CuZnP2O7 (C2)
functional: r2SCAN+U
density: 4.22 g/cm³
energy above competing phases: 14 meV/atom

GdNi4Cd (F-43m)
functional: r2SCAN meta-GGA
density: 9.79 g/cm³
energy above competing phases: -26 meV/atom
cohesive energy: 4.24 eV/atom
states at Fermi level: 0.44 per eV per atom

K2Hg3F8 (C2/m)
functional: r2SCAN meta-GGA
density: 5.51 g/cm³
energy above competing phases: 33 meV/atom
cohesive energy: 2.79 eV/atom

ordered Ba0.5Sr0.5O (Fd-3m)
functional: r2SCAN meta-GGA
density: 5.56 g/cm³
energy above competing phases: 23 meV/atom
cohesive energy: 5.21 eV/atom

RaMo2TeO9 (P2_1)
functional: r2SCAN meta-GGA
density: 6.06 g/cm³
energy above competing phases: -6 meV/atom
cohesive energy: 5.25 eV/atom

O'3-NaNiO2 (C2/m)
functional: r2SCAN meta-GGA
density: 4.84 g/cm³
energy above competing phases: -26 meV/atom
cohesive energy: 4.25 eV/atom
observed: density 4.72 g/cm³ (monoclinic low-temperature form)

Mn5FeCo6 (Cmmm)
functional: r2SCAN meta-GGA
density: 8.15 g/cm³
cohesive energy: 4.22 eV/atom

CaSnF6 (R-3)
functional: r2SCAN+rVV10
density: 3.78 g/cm³
energy above competing phases: -71 meV/atom
cohesive energy: 4.73 eV/atom

Y4Zr3O12 (P-1)
functional: r2SCAN meta-GGA
density: 5.41 g/cm³
energy above competing phases: -13 meV/atom
cohesive energy: 7.40 eV/atom

CoCrO4 (Cmcm)
functional: r2SCAN+U
density: 4.07 g/cm³
energy above competing phases: -36 meV/atom
observed: CoCrO4 (phase not stated): density 4 g/cm³ (298 K)

MgBe2P2 (P-3m1)
functional: r2SCAN meta-GGA
density: 2.43 g/cm³
energy above competing phases: -81 meV/atom
cohesive energy: 3.79 eV/atom

BaCoSi2 (Pmmn)
functional: r2SCAN meta-GGA
density: 5.18 g/cm³
energy above competing phases: 44 meV/atom
cohesive energy: 4.49 eV/atom
states at Fermi level: 0.59 per eV per atom

HfCu2P2 (P-3m1)
functional: r2SCAN meta-GGA
density: 8.03 g/cm³
energy above competing phases: -64 meV/atom
cohesive energy: 4.90 eV/atom
states at Fermi level: 0.10 per eV per atom

AgSb4Se7 (P-3m1)
functional: r2SCAN+rVV10
density: 6.15 g/cm³
energy above competing phases: 8 meV/atom
cohesive energy: 3.02 eV/atom
states at Fermi level: 0.30 per eV per atom

Heusler Co2MnSi (Fm-3m)
functional: r2SCAN meta-GGA
density: 7.67 g/cm³
energy above competing phases: -123 meV/atom
cohesive energy: 4.81 eV/atom
states at Fermi level: 0.28 per eV per atom

BaCd2Cl6 (P-31m)
functional: r2SCAN meta-GGA
density: 3.57 g/cm³
energy above competing phases: 27 meV/atom
cohesive energy: 3.21 eV/atom

In2Te (P-3m1)
functional: r2SCAN+rVV10
density: 6.55 g/cm³
energy above competing phases: 145 meV/atom
cohesive energy: 2.75 eV/atom
states at Fermi level: 0.50 per eV per atom
observed: In2Te (phase not stated): density 6.47 g/cm³

Li4Ni3Mn3W2O16 (Cm)
functional: r2SCAN+U
density: 5.77 g/cm³
energy above competing phases: 40 meV/atom

SrFeC (P4/nmm)
functional: r2SCAN+rVV10
density: 4.75 g/cm³
energy above competing phases: 167 meV/atom
cohesive energy: 4.80 eV/atom
states at Fermi level: 0.25 per eV per atom

Y2MgZrO6 (P2_1/c)
functional: r2SCAN meta-GGA
density: 5.30 g/cm³
energy above competing phases: 51 meV/atom
cohesive energy: 6.89 eV/atom

Mg2Mn3O8 (P6_3mc)
functional: r2SCAN+U
density: 4.28 g/cm³
energy above competing phases: 21 meV/atom

Hf2NiAl8 (P4/mmm)
functional: r2SCAN meta-GGA
density: 5.88 g/cm³
energy above competing phases: 26 meV/atom
cohesive energy: 4.63 eV/atom
states at Fermi level: 0.37 per eV per atom

ordered Hg0.75Zn0.25S (P-43m)
functional: r2SCAN meta-GGA
density: 6.81 g/cm³
energy above competing phases: 34 meV/atom
cohesive energy: 2.23 eV/atom

RhHg4 (Im-3m)
functional: r2SCAN meta-GGA
density: 12.26 g/cm³
energy above competing phases: -43 meV/atom
cohesive energy: 1.53 eV/atom
states at Fermi level: 0.44 per eV per atom